Q: What does OFR2 give for ZrHfS3Te (No. 156) (under biaxial strain of +0.75% in the (0001) plane)?
A: The near-Fermi-level density of states (DOS, window half-width ≈ 0.2 eV) is 0.203 states/eV per atom.

Task: estimate the WC result for RuMn2Cr (No. 225) (remark: doubtful).
Answer: near-Fermi-level density of states (DOS, window half-width ≈ 0.2 eV) 0.603 states/eV per atom, Fermi velocity averaged over the Fermi surface 2.121 10⁵ m/s, spin polarisation near the Fermi level 75.13 % and highest spin moment of any atom 3.220 μ_B

Q: What does PBEsol give for CuNbSe2 (No. 186)?
A: The near-Fermi-level density of states (DOS, window half-width ≈ 0.2 eV) is 0.073 states/eV per atom.

Q: What does PBEsol give for BiIn2LiS2 (No. 119)?
A: The near-Fermi-level density of states (DOS, window half-width ≈ 0.2 eV) is 0.156 states/eV per atom, the shear modulus (VRH average) is 12.24 GPa, the Young's modulus (Voigt–Reuss–Hill average) is 32.83 GPa, the single-crystal elastic constant C11 is 66.75 GPa, the single-crystal elastic constant C12 is 32.71 GPa and the single-crystal elastic constant C13 is 31.15 GPa.

Task: estimate the r2SCAN+D3(BJ) result for SnSe2 (stannic selenide) (No. 160).
Answer: near-Fermi-level density of states (DOS, window half-width ≈ 0.2 eV) 0.249 states/eV per atom and Fermi velocity averaged over the Fermi surface 4.343 10⁵ m/s

Task: estimate the LDA result for MoSnS3Te (No. 156) (at 4 gigapascals) (remark: doubtful).
Answer: near-Fermi-level density of states (DOS, window half-width ≈ 0.2 eV) 0.357 states/eV per atom

Task: estimate the LDA result for Pb2FeLiO6 (No. 146).
Answer: near-Fermi-level density of states (DOS, window half-width ≈ 0.2 eV) 0.329 states/eV per atom, spin polarisation near the Fermi level -79.79 % and highest spin moment of any atom 1.273 μ_B

Task: estimate the HSE06 result for CuAgZn (No. 107).
Answer: near-Fermi-level density of states (DOS, window half-width ≈ 0.2 eV) 0.247 states/eV per atom and Fermi velocity averaged over the Fermi surface 12.47 10⁵ m/s

Q: What does r2SCAN+rVV10 give for Zr4GeSi (I422) (-4.5% biaxial strain in the (100) plane)?
A: The near-Fermi-level density of states (DOS, window half-width ≈ 0.2 eV) is 0.412 states/eV per atom, the strain energy per atom is 75.15 meV atom⁻¹ and the half-trace of the in-plane stress tensor (compression negative) is -14.43 GPa.

Q: What does HSE06 give for ZrHfCS (No. 160)?
A: The near-Fermi-level density of states (DOS, window half-width ≈ 0.2 eV) is 0.076 states/eV per atom.

Q: What does r2SCAN+D3(BJ) give for TaC (tantalum(IV) carbide) (No. 189)?
A: The near-Fermi-level density of states (DOS, window half-width ≈ 0.2 eV) is 0.535 states/eV per atom.

Q: What does r2SCAN give for Ga2AgNb (No. 123)?
A: The near-Fermi-level density of states (DOS, window half-width ≈ 0.2 eV) is 0.260 states/eV per atom, the direction-averaged Drude plasma frequency is 4.965 eV, the ωp (basal plane) is 4.827 eV, the bare c-axis plasma frequency ωp,c is 5.232 eV, the product of resistivity and electron mean free path, averaged over directions is 17.47 10⁻¹⁶ Ω m² and the basal-plane ρλ is 18.54 10⁻¹⁶ Ω m².

Q: What does PBEsol give for B2 RuZr (Pm-3m)?
A: The near-Fermi-level density of states (DOS, window half-width ≈ 0.2 eV) is 0.312 states/eV per atom and the Fermi velocity averaged over the Fermi surface is 6.832 10⁵ m/s.

Task: estimate the PBEsol result for MoTa3 (No. 63) (in the unit cell of V3Mo).
Answer: near-Fermi-level density of states (DOS, window half-width ≈ 0.2 eV) 0.704 states/eV per atom

Q: What does PBEsol give for WTiP (No. 59)?
A: The near-Fermi-level density of states (DOS, window half-width ≈ 0.2 eV) is 0.632 states/eV per atom, the shear modulus (VRH average) is 95.84 GPa, the Young's modulus (Voigt–Reuss–Hill average) is 250.3 GPa, the direction-averaged Drude plasma frequency is 3.991 eV, the product of resistivity and electron mean free path, averaged over directions is 12.33 10⁻¹⁶ Ω m² and the isotropic Poisson ratio (VRH) is 0.306.

Task: estimate the optB88-vdW result for RbAgAlF6 (C2).
Answer: near-Fermi-level density of states (DOS, window half-width ≈ 0.2 eV) 0.764 states/eV per atom

Q: What does r2SCAN+rVV10 give for GeSe2 (germanium(IV) selenide) (No. 140)?
A: The near-Fermi-level density of states (DOS, window half-width ≈ 0.2 eV) is 0.057 states/eV per atom.

Task: estimate the PBEsol result for RhNb3 (No. 223).
Answer: near-Fermi-level density of states (DOS, window half-width ≈ 0.2 eV) 0.788 states/eV per atom

Task: estimate the SCAN result for Ti4PdInC2 (P-6m2).
Answer: near-Fermi-level density of states (DOS, window half-width ≈ 0.2 eV) 0.663 states/eV per atom

Q: What does mBEEF give for TaW4 (I4/mmm)?
A: The near-Fermi-level density of states (DOS, window half-width ≈ 0.2 eV) is 0.302 states/eV per atom.

Q: What does r2SCAN give for V3B4 (No. 71) (uniaxially strained by -2% along [100])?
A: The near-Fermi-level density of states (DOS, window half-width ≈ 0.2 eV) is 0.388 states/eV per atom, the strain energy per atom is 6.771 meV atom⁻¹ and the stress along the uniaxial loading direction (positive for tension) is -12.97 GPa.

Task: estimate the PBEsol result for InZnAuY (No. 216) (in the unit cell of ScAuZnIn).
Answer: near-Fermi-level density of states (DOS, window half-width ≈ 0.2 eV) 0.284 states/eV per atom, Fermi velocity averaged over the Fermi surface 9.478 10⁵ m/s, direction-averaged Drude plasma frequency 6.086 eV and product of resistivity and electron mean free path, averaged over directions 13.11 10⁻¹⁶ Ω m²

Q: What does r2SCAN give for CsCl-type FeV (remark: doubtful)?
A: The near-Fermi-level density of states (DOS, window half-width ≈ 0.2 eV) is 0.904 states/eV per atom, the Fermi velocity averaged over the Fermi surface is 3.670 10⁵ m/s, the spin polarisation near the Fermi level is 21.85 % and the highest spin moment of any atom is 2.417 μ_B.
Measurements on it find an ordered moment of 0.9 μB (for Fe, ordered alloy, sublattice average, slight atomic disorder, neutron diffraction).

Q: What does vdW-DF-cx give for AuPtRhLu (No. 47)?
A: The near-Fermi-level density of states (DOS, window half-width ≈ 0.2 eV) is 0.781 states/eV per atom and the Fermi velocity averaged over the Fermi surface is 3.375 10⁵ m/s.

Task: estimate the LAK result for Hf2SiGe (No. 38) (in the unit cell of Ti2SiGe).
Answer: near-Fermi-level density of states (DOS, window half-width ≈ 0.2 eV) 0.213 states/eV per atom

Q: What does LDA give for MoHfS3Te (No. 156) (at 2 gigapascals)?
A: The near-Fermi-level density of states (DOS, window half-width ≈ 0.2 eV) is 0.653 states/eV per atom.

Q: What does r2SCAN give for Cu3AsSe4 (No. 121) (strained +3% in shear between [110] and [001])?
A: The near-Fermi-level density of states (DOS, window half-width ≈ 0.2 eV) is 0.267 states/eV per atom, the strain energy per atom is 2.150 meV atom⁻¹ and the τ is 1.067 GPa.

Q: What does r2SCAN give for InIr2Zr (No. 225)?
A: The near-Fermi-level density of states (DOS, window half-width ≈ 0.2 eV) is 0.950 states/eV per atom and the Fermi velocity averaged over the Fermi surface is 3.134 10⁵ m/s.

Q: What does HSE06 give for W2CoIr3 (R-3m) (on the lattice of Nb2CoIr3)?
A: The near-Fermi-level density of states (DOS, window half-width ≈ 0.2 eV) is 0.621 states/eV per atom, the spin polarisation near the Fermi level is 3.11 % and the highest spin moment of any atom is 2.074 μ_B.

Q: What does r2SCAN give for HfZrMo4 (F-43m) (on the lattice of HfZrCo4)?
A: The near-Fermi-level density of states (DOS, window half-width ≈ 0.2 eV) is 0.525 states/eV per atom.

Task: estimate the HISS result for TaGeSi (No. 12).
Answer: near-Fermi-level density of states (DOS, window half-width ≈ 0.2 eV) 0.212 states/eV per atom

Task: estimate the vdW-DF-cx result for In2Zn (No. 140).
Answer: near-Fermi-level density of states (DOS, window half-width ≈ 0.2 eV) 0.374 states/eV per atom